Au migration by the interstitial mechanism in monoclinic ZrO2 in P21/c (path: the lowest for long-range travel within one plane, charge +3) was studied in DFT (PBEsol) (remark: not checked against measurements), where its activation energy for migration equals 3.74 eV.
Within r2SCAN meta-GGA, Mn migration by the interstitial mechanism in Ti2N in P42/mnm (remark: not checked against measurements) is found to have a migration energy along [001] of 0.26 eV and a solution energy at the highest saddle point, relative to bulk Mn of 4.47 eV.
Cu migration by the interstitial mechanism in HfZrO4 in Pc (an ordered alloy, path: the lowest for long-range travel along one line, charge +2) was studied in DFT (PBEsol) (remark: not checked against measurements), where its activation energy for migration equals 1.76 eV.
Within RPBE on r2SCAN geometries, vacancy-assisted La migration in TiAl3 (titanium trialuminide) in I4/mmm, #139 (occupying the Al lattice site, associated with a missing Al atom) (remark: not checked against measurements; activation energies built on it missed their lab check) is found to have an in-plane migration barrier, (001) plane of 1.94 eV, an upper bound on the migration barrier for three-dimensional diffusion of 2.49 eV and an E_saddle,max (solute hops) − E_min (solute–vacancy pair) of 1.94 eV.
Diffusion of interstitial Ar in wurtzite gallium nitride in P63mc, #186 (path: the lowest for long-range travel within one plane, charge 0) was studied in DFT (PBEsol) (remark: not checked against measurements), where its activation energy for migration equals 1.09 eV, its activation volume for migration (positive when the barrier increases with pressure) equals 1.4 Å3, its slope of migration energy vs. tensile biaxial strain in the (001) plane equals -222 meV/%, its min. dE_m/dε over orientations (uniaxial stress ∥ [100], tensile ε > 0) equals -80 meV/% and its highest change in migration barrier per unit tensile strain over all orientations, uniaxial stress along [100] equals -64 meV/%.
Within HSE06 hybrid DFT, O migration by the vacancy mechanism in wurtzite AlN in P63mc (path: the lowest for long-range travel within one plane, on N's site, paired with a vacancy of N, charge +2) (remark: the pair may not be bound; not checked against measurements) is found to have an activation energy for migration of 4.52 eV.
Within HSE06 hybrid DFT, diffusion of interstitial As in α-alumina (path: the lowest for long-range travel, charge -1) (remark: not checked against measurements) is found to have an activation energy for migration of 1.26 eV, an activation volume for migration (positive when the barrier increases with pressure) of 6.5 Å3, a slope of migration energy vs. tensile biaxial strain in the (001) plane of 19 meV/%, a min. dE_m/dε over orientations (uniaxial stress ∥ [100], tensile ε > 0) of -12 meV/% and a highest change in migration barrier per unit tensile strain over all orientations, uniaxial stress along [100] of 43 meV/%.
Diffusion of interstitial Mo in Ta4N3 (tantalum nitride) in I4/mmm, #139 (ordered phase of the alloy) was studied in optB86b-vdW on r2SCAN geometries (remark: not checked against measurements; a lower path may be missing), where its 3D migration barrier equals 2.63 eV and its solution energy at the highest saddle point, relative to bulk Mo equals 10.63 eV.
Within DFT (PBEsol), diffusion of interstitial Zr in monoclinic hafnium oxide (path: the lowest for long-range travel along one line, charge +4) (remark: not checked against measurements) is found to have an activation energy for migration of 2.25 eV.
Si-vacancy-assisted migration of Si-site B in diamond cubic silicon in Fd-3m, #227 (path: the lowest for long-range travel, charge -1) was studied in DFT (PBEsol), where its activation energy for migration equals 1.81 eV.
Al migration by the interstitial mechanism in W2C in P-31m was studied in HSE06 on r2SCAN geometries (remark: not checked against measurements; a hybrid on so coarse a k-mesh is unreliable in a metal), where its in-plane migration barrier, (001) plane equals 0.96 eV.
Vacancy-assisted Ag migration in Mo2N (dimolybdenum nitride) in I41/amd, #141 (occupying the Mo lattice site, associated with a missing Mo atom) was studied in RPBE on r2SCAN geometries (remark: not checked against measurements; the host's order may not be its lowest; the perfect host can distort, which makes this less sure; the ideal crystal is unstable in this method; activation energies built on it missed their lab check), where its 3D migration barrier equals 3.33 eV and its E_saddle,max (solute hops) − E_min (solute–vacancy pair) equals 1.35 eV.
Diffusion of interstitial He in fcc iridium (path: the lowest for long-range travel) was studied in RPBE, where its activation energy for migration equals 0.16 eV.
Within optB86b-vdW on r2SCAN geometries, vacancy-assisted Hf migration in TiSi2 (titanium disilicide) in Fddd, #70 (occupying the Ti lattice site, associated with a missing Ti atom, lattice constants in the order c > b > a) (remark: not checked against measurements; an upper bound; activation energies built on it missed their lab check) is found to have a migration energy along [011] of 3.83 eV, an upper bound on the migration barrier for three-dimensional diffusion of 4.31 eV and an E_saddle,max (solute hops) − E_min (solute–vacancy pair) of 3.72 eV.
Within optB86b-vdW on r2SCAN geometries, vacancy-assisted Al migration in VN (vanadium nitride) in P-6m2, #187 (occupying the V lattice site, associated with a missing V atom) (remark: not checked against measurements; a structure wasn't relaxed in its final electronic state; activation energies built on it missed their lab check) is found to have an in-plane migration barrier, (001) plane of 2.63 eV, an upper bound on the migration barrier for three-dimensional diffusion of 3.08 eV and an E_saddle,max (solute hops) − E_min (solute–vacancy pair) of 1.27 eV.
Within r2SCAN meta-GGA, Si(i) in Ta2Si (ditantalum silicide) in I4/mcm, #140 (remark: this method missed its lab check on diffusion in compounds) is found to have a migration energy along the c axis of 1.05 eV and an activation energy for diffusion along c (formation + migration), stoichiometric crystal at 300 °C of 6.38 eV.
diffusion of the Si self-interstitial along the coincidence interface of C54 TiSi2(001) with two sheets of graphene (matched at 1:4 surface cells, rotated by 0.1°, graphene strained by -2.8% and -3.4%, with a the shortest axis and c the longest) was studied in r2SCAN+rVV10 (remark: the same calculation in r2SCAN missed its lab check; an idealized interface; may depend on the cell's width), where its migration energy along [110] equals 1.56 eV, its migration activation energy in-plane, at right angles to [110] equals 1.29 eV, its lowest activation energy for migration along the boundary minus that in the bulk equals 1.22 eV and its migration barrier in the easiest direction minus the bulk's, plus the segregation energy equals -0.39 eV.
Al(i) in intermetallic ScAl in Pm-3m, #221 was studied in RPBE (remark: the same calculation in r2SCAN missed its lab check on diffusion in compounds), where its activation energy for migration equals 0.91 eV, its E_a of diffusion including the defect formation energy, stoichiometric compound at 300 °C equals 3.84 eV and its activation energy for migration, measured from the lowest-lying metastable configuration on the path equals 0.85 eV.
Within r2SCAN meta-GGA, diffusion of interstitial Cu in Ta5N6 (tantalum nitride) in P63/mcm, #193 (remark: not checked against measurements; the ideal crystal is unstable in this method) is found to have an in-plane migration barrier, (001) plane of 3.36 eV, an upper bound on the migration barrier for three-dimensional diffusion of 8.86 eV and a solution energy at the highest saddle point, relative to bulk Cu of 6.07 eV.
Within r2SCAN meta-GGA, Al(i) in intermetallic Al5W in P6322, #182 (remark: this method missed its lab check on diffusion in compounds) is found to have a migration barrier in the basal plane of 0.28 eV, a basal-plane diffusion activation energy Q, E_f + E_m, stoichiometric composition at 300 °C of 4.98 eV, a migration energy along the c axis of 0.23 eV and an activation energy for diffusion along c (formation + migration), stoichiometric crystal at 300 °C of 4.93 eV.
Diffusion of interstitial Mg in zircon-type ZrSiO4 (path: the lowest for long-range travel along one line, charge +2) was studied in r2SCAN meta-GGA (remark: not checked against measurements), where its activation energy for migration equals 0.32 eV, its activation volume for migration (positive when the barrier increases with pressure) equals 1.5 Å3, its slope of migration energy vs. tensile biaxial strain in the (001) plane equals -53 meV/% and its dE_m/dε (uniaxial stress ∥ [100], tensile ε > 0) equals -25 meV/%.
Within r2SCAN meta-GGA, diffusion of the Si self-interstitial along the (114)[1-10] symmetric tilt grain boundary in C11b MoSi2 (remark: not checked against measurements) is found to have a migration energy along [1-10] of 0.32 eV, a migration energy along [22-1] of 1.57 eV, a lowest activation energy for migration along the boundary minus that in the bulk of -0.10 eV and a migration barrier in the easiest direction minus the bulk's, plus the segregation energy of -3.88 eV.
Within RPBE, V_Al-V_Ca divacancy in intermetallic Al4Ca in I4/mmm, #139 (remark: the same calculation in r2SCAN missed its lab check on diffusion in compounds; a lower path may exist) is found to have a migration barrier in the basal plane of 1.62 eV, a basal-plane diffusion activation energy Q, E_f + E_m, stoichiometric composition at 300 °C of 2.62 eV and an E_m (⊥ c) from the lowest metastable minimum on the path of 1.45 eV.
Complex of one Al atom on an Rh site and one Rh vacancy in RhAl (rhodium aluminide) in Pm-3m, #221 was studied in r2SCAN meta-GGA (remark: this method missed its lab check on diffusion in compounds), where its activation energy for migration equals 3.67 eV and its E_a of diffusion including the defect formation energy, stoichiometric compound at 300 °C equals 7.39 eV.